Calculated properties

With PBEsol ΔSCF on r2SCAN+rVV10 geometries, we obtain for a Cl atom (bonded to Hf; 2.3 Å above the adsorbate-free surface's top heavy atom; one of 3 alike) of intact adsorbed HfCl4 on α-quartz SiO2(10-10) with 7.6 vicinal silanols per nm² (areal coverage of 0.76 per square nanometer) (remark: its lab check passed, but had no case like this) a Cl 2p3/2 binding energy (referenced to the vacuum level of the adsorbate-free surface, calibrated to one measured line) of 204.95 eV.

With r2SCAN+rVV10, we obtain for a 2-atom Nb cluster on bare β-Si3N4(0001) (lowest form found, unreacted with the surface) (remark: this method missed its lab check; an atom lies within the surface; the surface is metastable, as it has a lower form) an energy per atom relative to the bulk metal of 0.15 eV and an Eb/n relative to isolated gas-phase atoms (positive = bound) of 6.61 eV.

With r2SCAN+rVV10, we obtain for Ge(100)-(2×1), with one OH and one H on each dimer, and every OH on the same side of the row, after replacing 0.8 OH per nm² by F (1.28 nm² cell) (remark: this method missed its lab check on level shifts) a vacuum level shift relative to the unmodified surface, referenced to the electrostatic potential deep in the slab of 0.26 eV.

Calculations on the band of the skeletal bend at Mo bonded to Cl, N and two O (one mode per cell) at the reacting site after the step N-H* + MoO2Cl2 → N-MoO2Cl* + HCl on TiN(111) with a full layer of NH in place of the next N layer (computational cell 0.9 nm² in area) with r2SCAN+rVV10 (remark: such values missed their lab check in r2SCAN+rVV10; an idealized termination; the product may have lower forms) yield a vibrational frequency in the harmonic approximation of 317 1/cm and a harmonic frequency with H replaced by D of 316 1/cm.

Calculations on H at an interstitial site in amorphous In-Ga-Mg oxide (In:Ga:Mg = 1:1:1 at. ratio) (Δμ = 0 relative to ½H2, EF = CBM, sample 4 with 154 atoms) with DD-PBE0 (remark: a learned potential made the glass; the activation energy is too high, to judge by measurements on In-Ga-Zn oxides) yield a formation energy of the most stable site plus percolation barrier for migration, charge +1 of 1.10 eV.

Calculations on a surface Hf atom (bonded to 3 F and 3 O, and to Cl of the adsorbate; 2.6 Å below the adsorbate-free surface's top heavy atom) beside intact adsorbed TiCl4 on amorphous HfO2 surface at a coverage of 6.7 F atoms per nm² (areal coverage of 0.84 per square nanometer) with r2SCAN+rVV10 (remark: one small patch, and a learned potential made the glass; the surface is metastable, as it has a lower form; a bond of the surface opens) yield a length of the shortest hafnium–fluorine bond of 1.91 Å, a largest bond length d(Hf–F) of 2.40 Å, a length of the shortest hafnium–oxygen bond of 1.98 Å, a largest bond length d(Hf–O) of 2.10 Å and a Hf–Cl(ads) bond length of 2.89 Å.

Calculations on a free-standing 1.25 nm diameter [0001] nanowire of Al3Pt2 [P-3m1] (40-atom Al24Pt16 repeat unit) with RPBE on rescaled r2SCAN geometries (remark: not checked against measurements) yield a formation energy per atom relative to the parent bulk crystal at 0 K of 0.444 eV atom⁻¹ and an excess energy normalized by the nominal surface area at 0 K of 1.36 J/m2.

Calculations on dissolved Ti in RuSi [Pm-3m] (chemical potentials bounded by the elemental phases or spontaneous vacancy formation, competing compounds not considered) with RPBE on r2SCAN geometries (remark: the same calculation in r2SCAN missed its lab check) yield an activation energy for Si-vacancy-mediated diffusion at equilibrium under Ru-rich conditions, referenced to the most stable site of 3.45 eV and an equilibrium activation energy Q for diffusion via Si vacancies in the Si-rich limit, measured from its lowest-energy site of 3.92 eV.

With r2SCAN+rVV10, we obtain for the band of the symmetric Mo-Si stretch of SiH bonded to three Mo (one mode per cell) at the reacting site before the step Cl* + SiH3* → SiH3Cl (earlier: SiH3Cl dissociates at its bond to Cl) on bare Mo(110) (1.1 nm² cell) an avg. bond length (stretching bonds) of 2.536 Å and a longitudinal Cartesian force constant between the bonded atoms of 5.3 eV/Å².

Calculations on Ca single atom on defective free-standing 1H-MoSe2 monolayer with a seven-atom vacancy (1 Mo + its 6 Se neighbours) with HSE06+rVV10 on r2SCAN+rVV10 geometries (remark: the same calculation in r2SCAN+rVV10 missed its lab check; the empty opening is metastable) yield a binding energy at the most stable site, relative to the free atom (positive = bound) of 5.03 eV, a saddle-point energy for permeation relative to the free atom of -4.83 eV, a ΔE at the most stable site, relative to an adatom on the defect-free sheet of -3.81 eV and an energy change from an adatom on the pristine sheet to the transition state for crossing the sheet of -3.61 eV.

Calculations on the zinc-tin pair (ZnGa–SnGa) in ZnGaInO4 [P2/m] (ordered cations, spin moment of 1 μB in the +1 charge state and 0 μB in the 0 charge state) with HISS (remark: such values missed their lab check) yield a vertical photoluminescence energy for electron capture at charge +1 of 1.94 eV and a vertical absorption energy for exciting a valence band electron to the defect at charge +1 of 2.11 eV.

With rev-vdW-DF2, we obtain for the reaction Mo(N(CH3)2)4(g) + 2 SiH4(g) → MoSi2(s) + 4 HN(CH3)2(g) + 2 H2(g) (remark: this method missed its lab check, putting depositions too far uphill) an electronic energy of reaction of -3.45 eV, a Gibbs reaction energy at 200 °C, all gases at 1 bar each of -5.05 eV, a Gibbs reaction energy at 300 °C, all gases at 1 bar each of -5.43 eV and a Gibbs reaction energy at 400 °C, all gases at 1 bar each of -5.82 eV.

Calculations on Ag on Zn's site in zinc-blende ZnS [F-43m] (in its lowest form at each charge) with DD-r2SCAN (remark: not checked against measurements) yield a (-/0) CTL above the VBM of 0.80 eV, a pressure coefficient of ε(0/-1) − EV of 3 meV/GPa and a pressure coefficient of the depth of the (0/-1) charge transition level below the conduction band edge of 58 meV/GPa. When ZnS (phase not stated) is measured, the defect level above the valence band is 0.8 eV (for Ag, acceptor, approximate).

Calculations on inward transport of oxygen atoms at the (111)-oriented copper surface (weakest-bound O_ads of 5 per cell (9.9 atoms nm⁻²), starting in the first 2.15 Å below the surface and ending 2.15–4.3 Å below it, both at minimum-energy sites, coadsorbates staying on the surface) with RPBE on rescaled rev-vdW-DF2 geometries (remark: not checked against measurements; the layer reconstructs the surface, and other reconstructions may be lower; a host atom moved far off its site; metastable, as a structure with a displaced host atom lies lower; a whole plane shifted sideways, so it may depend on the slab's size; the saddle leads to a state with a displaced host atom) yield an overall barrier height excluding zero-point energy of 0.13 eV.

With PBEsol on HSE06 geometries, we obtain for Ta on Ga's site in beta-Ga2O3 [C2/m] (charge +1, spin 1/2, on the Ga site with 6 O at a mean 2.00 Å, about Cs symmetry, nucleus: Ga with 4 O at 1.83 to 1.85 Å, 3.34 Å from the atom with the most spin, mean of 2 alike) (remark: sensitive to the k-mesh) a nuclear quadrupole coupling constant (NQCC) of gallium-69 of 17.5 MHz and a N↑ − N↓ in the atom's Voronoi cell of 0.003 electrons.

With LAK on r2SCAN geometries, we obtain for an O atom (bonded to 1 Ga and 3 Zn at 1.87 to 2.08 Å) in amorphous Ga-Zn mixed oxide with a molar Ga-to-Zn ratio of 1:5 (non-defective cell, melt-quench realization 6) (remark: such values missed their lab check; a learned potential made the glass) a C_Q(¹⁷O) of -2.78 MHz.

Calculations on Zr substituted for one N atom 0.8 Å below the N-terminated ε-TaN(10-11) surface (Zr moves off-site on relaxation) with RPBE on rescaled rev-vdW-DF2 geometries (remark: the same calculation in rev-vdW-DF2 missed its lab check on pure metals) yield a defect formation energy of substitutional Zr at N site, referenced to elemental solid Zr and gaseous NH3 minus 3/2 H2 of 1.48 eV.

Calculations on the third intermediate along the aqueous HF2⁻ etching pathway of silicon nitride, modeled as Si-N bond cleavage in the SiF3-NHSiH3 cluster (4 further explicit waters, etchant at 1 mol/L, associative path; at this point: adduct) with B3LYP-D4/C-PCM yield an internuclear distance of the scissile Si–N bond to the leaving group of 1.966 Å, a length of the new Si-O bond of 1.818 Å and an angle of the new bond relative to the bond to the leaving group of 89 °.

With ωB97X-D3(BJ), we obtain for the transition state of the gas-phase protolysis MoCp2Cl2 + HI → MoCp2ClI + HCl (on the S = 0 spin surface) (remark: spin-contaminated) a magnitude of ν_imag of 35 1/cm, a Hirshfeld fragment charge (first reactant) of 0.49 e and an absolute value of the total spin population summed over the first reactant's atoms of 0.01.

Calculations on the reaction Al(C2H5)Cl2* → AlCl2* + C2H5* on Al-terminated Ni2Al3(10-11) with rev-vdW-DF2 (remark: this method puts whole depositions too far uphill) yield a ΔE of reaction with adsorbates at infinite separation of 0.24 eV.

With r²SCAN, we obtain for interstitial F at the perfect screw dislocation in Si [Fd-3m] (Burgers vector 1/2⟨110⟩, line along ⟨110⟩, core structure: glide set, reconstructed with a double period, one defect per 15.4 Å of line) (remark: not checked against measurements) a core-site defect level (+1/0) above bulk Ev of 0.37 eV and a +1/-1 charge-state transition energy in the bulk crystal, away from the dislocation, referenced to the bulk valence band edge of 0.56 eV.

Calculations on a fluorine interstitial (F_i) in NbN [P-6m2] (in equilibrium with F2 at 1 bar, compound phases excluded) with PBEsol on rescaled r2SCAN geometries (remark: not checked against measurements) yield a log₁₀ ceq (dissolved F atoms per host atom, T = 100 °C) of -18.5, a log₁₀ ceq (dissolved F atoms per host atom, T = 400 °C) of -12.6 and a log₁₀ ceq (dissolved F atoms per host atom, T = 800 °C) of -9.8.

Calculations on atomic O adsorbed on Rh(111) precovered with 1.3 hfac per nm² (1.57 nm² cell, hfac: hexafluoroacetylacetonate) with optB88-vdW//rev-vdW-DF2 (remark: the same calculation in rev-vdW-DF2 missed its lab check on clean surfaces) yield a formation energy ΔEf with respect to gaseous H2O and H2 of 0.20 eV.

Calculations on an O atom (bonded to 2 In and 2 Zn; 3.21 Å from the defect) at an O vacancy holding one H (charge -1; as H on metal; the missing O was bonded to 3 In; nearest metals In at 1.9 Å, In at 2.0 Å, In at 2.7 Å, Zn at 3.0 Å and Zn at 3.1 Å) in amorphous In-Zn mixed oxide with a molar In-to-Zn ratio of 2:1 with r²SCAN (remark: not checked against measurements; a learned potential made the glass; it may ionize in a larger cell; metals trap two of the electrons, and in HSE06 such forms are almost never as stable as charge +1; without the cell's charged background, about 0.2 eV higher per unit of positive charge; with the core hole its sign may differ) yield an O 1s binding energy shift without final-state effects, relative to the O average in the defect-free film of -0.11 eV and an initial-state ΔBE(O 1s) vs. the same atom without the defect of -0.19 eV.